Calculated properties

## Al segregant at the Σ3 (112)[1-10] STGB in bcc W, substituting for W 1.4 Å from the boundary plane, one solute atom per 0.74 nm²
DFT-r2SCAN results
remark: this method missed its lab check
segregation energy from a substitutional site in bulk W (negative if bound): -0.19 eV